Simulation summary

At the PBE+D3(BJ) level, HfZrCl8 (space group P2) (remark: doubtful) shows a mean electron effective mass of 6.75 m_e.

At the DFT (PBEsol) level, SrSnTi₂O₆ (space group P4/mmm, tetragonal) (remark: doubtful) shows a mean electron effective mass of 0.60 m_e.

At the rev-vdW-DF2 level, monoclinic In₂Ge₂O₇ (+2% uniaxial strain along [010], other dimensions held) shows a mean electron effective mass of 0.23 m_e.

According to r2SCAN+SOC, CsLi₃S₂ (space group P-3m1, trigonal) (+2% biaxial strain in the (0001) plane) has a mean electron effective mass of 0.44 m_e.

At the DFT (PBE) level, Ge3SiO8 (space group C2) shows a mean electron effective mass of 0.52 m_e.

According to PBE+U, WSO6 (space group P4mm) has a mean electron effective mass of 1.25 m_e.

At the DFT (PBE) level, ZrSiC₂ (space group R3m, rhombohedral) (+0.8% uniaxial strain along [0001]) shows a mean electron effective mass of 0.49 m_e.

At the r2SCAN meta-GGA level, RbScTi₂O₆ (space group I-42m, tetragonal) (at 5 GPa) shows a mean electron effective mass of 1.36 m_e.

At the DFT-LDA level, GeSi₁₁ (space group P-4m2, tetragonal) (remark: doubtful) shows a mean electron effective mass of 0.26 m_e.

According to DFT (PBE), Na₃F₂Cl (space group C2/c, monoclinic) has a mean electron effective mass of 0.50 m_e.

At the DFT (PBE) level, Cd₄S₃Te (space group Amm2, orthorhombic) (+3% biaxial strain in the (010) plane, other dimensions held) (remark: doubtful: the gap is so narrow that the bands may be inverted) shows a mean electron effective mass of 0.07 m_e.

At the DFT (PBEsol) level, LiBaGaP2 (space group I-4m2) (-1% uniaxial strain along [001]) (remark: doubtful: the gap is so narrow that the bands may be inverted) shows a mean electron effective mass of 0.29 m_e.

According to DFT (PBEsol), CdMgC₂S₆ (space group R-3, rhombohedral) has a mean electron effective mass of 0.49 m_e.

According to r2SCAN+rVV10, demicheleite-(Cl) (BiSCl) (space group Pnma) (-3% uniaxial strain along [010]) has a mean electron effective mass of 0.66 m_e.

According to DFT (PBE), Sr₂PbTiO₆ (space group P4mm, tetragonal) (+1% uniaxial strain along [100]) has a mean electron effective mass of 0.30 m_e.

At the DFT (PBE) level, cubic SrHfO3 (space group Pm-3m) (at 2 GPa) shows a mean electron effective mass of 0.48 m_e.

At the DFT (PBEsol) level, ScAlO3 (space group R32) (+1% uniaxial strain along [0001]) (remark: doubtful) shows a mean electron effective mass of 1.81 m_e.

According to DFT-LDA, InGaScAlO₆ (space group R3, rhombohedral) has a mean electron effective mass of 0.35 m_e.

According to r2SCAN+rVV10, a freestanding sheet of Ti₂SSe₃ (on the lattice of Sn2SSe3) (remark: doubtful) has a mean electron effective mass of 1.26 m_e.

At the DFT (PBEsol) level, ferroelectric NaNO₂ (+1.6% uniaxial strain along [010], other dimensions held) shows a mean electron effective mass of 2.97 m_e.

At the DFT-LDA level, LaLuO3 (space group P3m1) shows a mean electron effective mass of 1.09 m_e.

According to DFT (PBE), Li₂TaNbO₆ (space group P4mm, tetragonal) (remark: doubtful) has a mean electron effective mass of 0.50 m_e.

According to r2SCAN+D3(BJ), In3Ga2AlP6 (space group Cm) has a mean electron effective mass of 0.14 m_e.

According to DFT (PBEsol), NaBiS₂ (space group P-6m2, hexagonal) has a mean electron effective mass of 0.24 m_e.